First-principles data

Valence-band holes in CaSeO4·2H2O (C2/c) was studied in HSE06+SOC (remark: The holes are so heavy that they may hop rather than move in bands, which the calculation assumes), where its thermoelectric power at 600 K and a carrier density of 1e+18 cm⁻³ equals 878 μV/K, its thermoelectric power at 600 K and a carrier density of 1e+19 cm⁻³ equals 679 μV/K, its thermoelectric power at 600 K and a carrier density of 1e+20 cm⁻³ equals 481 μV/K and its thermoelectric power at 600 K and a carrier density of 1e+21 cm⁻³ equals 283 μV/K.
Within r²SCAN+SOC, electrons in β-Li2SO4 (P21/c) is found to have a thermoelectric power at 600 K and a carrier density of 1e+18 cm⁻³ of -525 μV/K, a thermoelectric power at 600 K and a carrier density of 1e+19 cm⁻³ of -328 μV/K and a thermoelectric power at 600 K and a carrier density of 1e+20 cm⁻³ of -148 μV/K.
Negative charge carriers (e⁻) in xenotime holmium orthophosphate was studied in HSE, where its thermoelectric power at 600 K and a carrier density of 1e+18 cm⁻³ equals -750 μV/K, its thermoelectric power at 600 K and a carrier density of 1e+19 cm⁻³ equals -552 μV/K, its thermoelectric power at 600 K and a carrier density of 1e+20 cm⁻³ equals -356 μV/K and its thermoelectric power at 600 K and a carrier density of 1e+21 cm⁻³ equals -171 μV/K.
Negative charge carriers (e⁻) in AgZnRhF6 (P-31c) was studied in r²SCAN+SOC (remark: The electrons are so heavy that they may hop rather than move in bands, which the calculation assumes), where its thermoelectric power at 600 K and a carrier density of 1e+18 cm⁻³ equals -837 μV/K, its thermoelectric power at 600 K and a carrier density of 1e+19 cm⁻³ equals -639 μV/K, its thermoelectric power at 600 K and a carrier density of 1e+20 cm⁻³ equals -441 μV/K and its thermoelectric power at 600 K and a carrier density of 1e+21 cm⁻³ equals -242 μV/K.
Holes in Cd5TeS4 (R3m) was studied in r²SCAN+SOC (remark: The undoped crystal's own electrons and holes change the coefficient by 10 μV/K or more up to 10¹⁹ per cm³ at 300 K, up to 10¹⁹ at 600 K and up to 10²⁰ at 900 K, and the second set's often at heavier doping and lower temperature too. Those values, of which some even have their sign reversed, hang on the gap, and on giving electrons and holes the same relaxation time. r2SCAN can close a real gap. HSE06 gives these bands a gap of 0.31 eV), where its thermoelectric power at 600 K and a carrier density of 1e+18 cm⁻³ equals -38 μV/K, its thermoelectric power at 600 K and a carrier density of 1e+19 cm⁻³ equals 32 μV/K and its thermoelectric power at 600 K and a carrier density of 1e+20 cm⁻³ equals 77 μV/K.
Within HSE06+SOC, valence-band holes in rubidium hexafluoroarsenate(V) (RbAsF6) (R-3) (remark: The holes are so heavy that they may hop rather than move in bands, which the calculation assumes) is found to have a thermoelectric power at 600 K and a carrier density of 1e+18 cm⁻³ of 920 μV/K, a thermoelectric power at 600 K and a carrier density of 1e+19 cm⁻³ of 722 μV/K, a thermoelectric power at 600 K and a carrier density of 1e+20 cm⁻³ of 524 μV/K and a thermoelectric power at 600 K and a carrier density of 1e+21 cm⁻³ of 326 μV/K.
Within r²SCAN+SOC, valence-band holes in hexagonal elpasolite Cs2NaGaF6 (remark: The holes are so heavy that they may hop rather than move in bands, which the calculation assumes) is found to have a thermoelectric power at 600 K and a carrier density of 1e+18 cm⁻³ of 901 μV/K, a thermoelectric power at 600 K and a carrier density of 1e+19 cm⁻³ of 702 μV/K, a thermoelectric power at 600 K and a carrier density of 1e+20 cm⁻³ of 504 μV/K and a thermoelectric power at 600 K and a carrier density of 1e+21 cm⁻³ of 308 μV/K.
Within HSE06+SOC, holes in RbCdBr3 (Pnma) is found to have a thermoelectric power at 600 K and a carrier density of 1e+18 cm⁻³ of 767 μV/K, a thermoelectric power at 600 K and a carrier density of 1e+19 cm⁻³ of 568 μV/K, a thermoelectric power at 600 K and a carrier density of 1e+20 cm⁻³ of 371 μV/K and a thermoelectric power at 600 K and a carrier density of 1e+21 cm⁻³ of 179 μV/K.
Valence-band holes in potassium amidozincate (K2Zn(NH2)4) (P-1) was studied in r²SCAN+SOC, where its thermoelectric power at 600 K and a carrier density of 1e+18 cm⁻³ equals 719 μV/K, its thermoelectric power at 600 K and a carrier density of 1e+19 cm⁻³ equals 520 μV/K, its thermoelectric power at 600 K and a carrier density of 1e+20 cm⁻³ equals 323 μV/K and its thermoelectric power at 600 K and a carrier density of 1e+21 cm⁻³ equals 136 μV/K.
Within r²SCAN+SOC, negative charge carriers (e⁻) in Ag2Ti4O9 (C2/m) is found to have a thermoelectric power at 600 K and a carrier density of 1e+18 cm⁻³ of -694 μV/K, a thermoelectric power at 600 K and a carrier density of 1e+19 cm⁻³ of -496 μV/K, a thermoelectric power at 600 K and a carrier density of 1e+20 cm⁻³ of -296 μV/K and a thermoelectric power at 600 K and a carrier density of 1e+21 cm⁻³ of -89 μV/K.
Negative charge carriers (e⁻) in cubic sodium tetraselenophosphate (I-43m) was studied in r²SCAN+SOC, where its thermoelectric power at 600 K and a carrier density of 1e+18 cm⁻³ equals -505 μV/K, its thermoelectric power at 600 K and a carrier density of 1e+19 cm⁻³ equals -309 μV/K and its thermoelectric power at 600 K and a carrier density of 1e+20 cm⁻³ equals -132 μV/K.
Holes in WSb2O6 (P-1) was studied in HSE06+SOC, where its thermoelectric power at 600 K and a carrier density of 1e+18 cm⁻³ equals 688 μV/K, its thermoelectric power at 600 K and a carrier density of 1e+19 cm⁻³ equals 490 μV/K, its thermoelectric power at 600 K and a carrier density of 1e+20 cm⁻³ equals 294 μV/K and its thermoelectric power at 600 K and a carrier density of 1e+21 cm⁻³ equals 115 μV/K.